First-principles data

bare tungsten(110), reaction WCl5 → WCl4* + Cl* at a full inhibitor layer of (dimethylamino)trimethylsilane (bound by SiMe3(NMe2) → SiC5H14N* + ½ H2; 2.0 per nm²), less one molecule per cell,, 1.48 nm² cell, gas at 10 Pa by transition-state theory on rev-vdW-DF2//r2SCAN+rVV10 (remark: not checked against measurements; from a constrained structure, not a true saddle; with estimated vibrations) → activation energy for reaction out of the adsorbed state from the Arrhenius equation at 400 °C 0.25 eV, log10 of the forward rate constant from the adsorbed state (s⁻¹) at 400 °C 11.3, log10 of forward reaction events per site per second at 400 °C, disregarding the reverse reaction 4.0
NH$_{2}$/NH-terminated amorphous Si$_{3}$N$_{4}$ (4.3 NH$_{2}$/nm², 4.3 NH/nm²), reaction tBuCOOH → O2CtBu* + H* (by O-H scission, opening one of the surface's Si-N bonds; tBuCOOH = pivalic acid), 1.16 nm² cell, gas at 10 Pa by transition-state theory on rev-vdW-DF2//r2SCAN+rVV10 (remark: this method missed its lab check on sticking probabilities; its edge-sharing tetrahedra may be unusually reactive; one patch of a glass that a learned potential made; the slab has a lower form) → activation energy for reaction out of the adsorbed state from the Arrhenius equation at 250 °C 0.48 eV, log10 of the forward rate constant from the adsorbed state (s⁻¹) at 250 °C 7.8, lg(k$_{rev}$/s⁻¹), T = 250 °C 5.5, log10 of forward reaction events per site per second at 250 °C, disregarding the reverse reaction 3.1
a-HfO$_{2}$ with a surface OH coverage of 6.7 per nm², reaction Ru(tmm)(CO)3 → Ru(tmm)(CO)2* + CO (Ru(tmm)(CO)3 = tricarbonyl(trimethylenemethane)ruthenium) at a full inhibitor layer of (dimethylamino)trimethylsilane (bound by SiMe3(NMe2) + H* → SiC3H9* + C2H7N; 2.5 per nm²), less one molecule per cell,, 1.19 nm² cell, gas at 10 Pa by transition-state theory on r2SCAN+rVV10 (remark: not checked against measurements; an unconfirmed saddle; one patch of a glass that a learned potential made; the top may be a constrained point on the way into the layer; with estimated vibrations) → activation energy for reaction out of the adsorbed state from the Arrhenius equation at 250 °C 1.84 eV, log10 of the prefactor of the reaction from the adsorbed state in s⁻¹ at 250 °C 13.2, log10 of the forward rate constant from the adsorbed state (s⁻¹) at 250 °C -4.5, lg(k$_{rev}$/s⁻¹), T = 250 °C 7.3, log10 of the reaction probability per impingement at T = 250 °C -15.7
hydroxylated ($\bar{1}$11) surface of monoclinic ZrO$_{2}$, with 4.5 bridging OH groups per nm², reaction O-H* + MoO2Br2 → O-MoO2Br* + HBr, 1.33 nm² cell, gas at 10 Pa by transition-state theory on r2SCAN+rVV10 (remark: this method missed its lab check on sticking probabilities; includes a rearrangement of the surface; the adsorbed molecule has a nearly broken bond; with estimated vibrations) → activation energy for reaction out of the adsorbed state from the Arrhenius equation at 250 °C 0.52 eV, log10 of the prefactor of the reaction from the adsorbed state in s⁻¹ at 250 °C 11.8, log10 of the forward rate constant from the adsorbed state (s⁻¹) at 250 °C 6.7